DFT results

crystal  space group  system  expt.  functional  remark  result
Ta2NbC3  P-3m1  substitutional tungsten on the niobium site, 1 in 4  -  LDA  doubtful: it includes the strain energy of another functional's geometry  ΔE_sub 1.56 eV
Bi5SbTe9  -  freestanding sheet  -  LDA  -  IP 5.48 eV
(010) PdAuSn8 surface  C222  11.5 Å film  -  r2SCAN  -  WF 4.13 eV
chalcopyrite MgSiN2  -  -  -  PET-OMAD-S (machine-learned potential)  -  E_f -1.28 eV atom⁻¹
CeLaRu4  F-43m  Y substituting for Ce, 1 in 4  -  PET-OMat-S (machine-learned potential)  -  ΔE_sub 0.06 eV
SnGeO4  P-3m1  neutral vacancy on the germanium sublattice, 24-atom cell  -  LDA  -  calculated largest energy gap near the Fermi level 0.992 eV; calculated E_gap (HOMO-LUMO) 0.000 eV
MnFe3Co2Ni10  Pmm2  far pair  -  LDA  doubtful: it includes the strain energy of another functional's geometry  pair interaction energy E_int (negative values indicate attraction) -0.103 eV
Ca2Pt3O8  R-3m  -  -  LDA  -  bulk modulus K 141 GPa
Li2CdGeSe4  I-42m  substitutional indium on the cadmium site, 1 in 5  undoped Li2CdGeSe4 (orthorhombic): band gap = 2.5 eV  r2SCAN  -  calculated largest energy gap near the Fermi level 1.616 eV; calculated E_gap (HOMO-LUMO) 0.000 eV
Cr3B4  Immm  -  -  r²SCAN+rVV10  -  near-Fermi-level density of states (DOS, window half-width ≈ 0.2 eV) 0.609 states/eV per atom
(100) Ag2PdSn surface  Pmmn  4.7 Å film  -  LDA  -  near-Fermi-level density of states (DOS, window half-width ≈ 0.2 eV) 0.520 states/eV per atom
(11-20) In2PSb surface  P3m1  6.6 Å film  -  PBEsol  -  EA 4.40 eV
Ca6PBiCl6  P4/mmm  neutral phosphorus on the chlorine site (site 3 of 3), 28-atom cell  -  PBE  doubtful: the moment doesn't fit the electron count, so bands are partly filled on this k-mesh  total spin moment per cell 1.511 μB; largest on-site spin moment 0.498 μB
Co3Ni2Si10  C2/m  substitutional aluminum on the silicon site (next to 2 Co and 2 Ni), 10% Al  -  PBE  -  near-Fermi-level density of states (DOS, window half-width ≈ 0.4 eV) 0.289 states/eV per atom
HfZrO4  P-4m2  neutral vacancy on the hafnium sublattice, 24-atom cell, from the pure elements  -  SCAN  doubtful: it includes the strain energy of another functional's geometry  formation enthalpy 16.85 eV
fcc Cu  -  -  -  PBE  -  near-Fermi-level density of states (DOS, window half-width ≈ 0.4 eV) 0.306 states/eV per atom